When hexagonal Ti2AlN(0001) grown on tetragonal SrO2(001) is calculated with r²SCAN+rVV10 (remark: this method failed a lab check: work of separation), the W_sep is 7.88 J/m2.
When cubic TaN(100) grown on trigonal BaMg2As2(10-11) is calculated with r²SCAN+rVV10, the minimum distance across the interface d_min is 2.16 angstrom and the interface dipole Δ is 0.46 eV.
When cubic PaAs(100) grown on hexagonal LaBr3(10-11) is calculated with r²SCAN+rVV10, the minimum distance across the interface d_min is 2.87 angstrom and the interface dipole Δ is -0.71 eV.
When the Ni(111)/Ta2O5(111) interface is calculated with r²SCAN+rVV10 with HSE06 band edges, the φ_Bn is 1.25 eV.
We ran r²SCAN with HSE06 band edges on a crystalline MoRh electrode on a-HfO2, interfacial oxygen 2 nm⁻² (remark: a learned potential made the glass; doubtful) and found that its φ_Bp is 3.452 eV.
We ran r²SCAN on a crystalline MoZrN2 electrode on a-ZrO2, interfacial oxygen 4.5 nm⁻² (remark: a learned potential made the glass; this method failed its lab check) and found that its effective metal work function is 4.474 eV.
We ran r²SCAN+rVV10 with HSE06 band edges on rhombohedral BaGeF6(01-12) on top of rhombohedral AlF3(10-14) and found that its ΔE_v (BaGeF6 relative to AlF3) is 1.29 eV and its ΔE_c (BaGeF6 relative to AlF3) is -0.90 eV.
We ran r²SCAN+rVV10 on P4/nmm ZrSiS(001) on Pm-3m HoHg(110) and found that its W_sep is 1.50 J/m2, its minimum distance across the interface d_min is 2.61 angstrom and its work function of ZrSiS minus that of HoHg is 1.03 eV.
We ran r²SCAN on YAs on c-BN(110) and found that its γ_int is 2.93 J/m2.
When trigonal CaMg2Sb2(0001) on top of orthorhombic La3TaO7(110) is calculated with r²SCAN+rVV10 with HSE06 band edges, the ΔE_v (CaMg2Sb2 relative to La3TaO7) is 3.42 eV and the ΔE_c (CaMg2Sb2 relative to La3TaO7) is -0.33 eV.
We ran r²SCAN on a crystalline Rh3Hf electrode on a-Al2O3, interfacial oxygen 7 nm⁻² (remark: a learned potential made the glass; this method failed its lab check) and found that its effective metal work function is 5.387 eV.
When P42/mnm MoO2(100) on P42/mnm MgTa2O6(101) is calculated with r²SCAN+rVV10 with HSE06 band edges (remark: this method failed a lab check: a barrier's change between two metals on one substrate), the φ_Bn is 1.67 eV and the φ_Bp is 2.77 eV.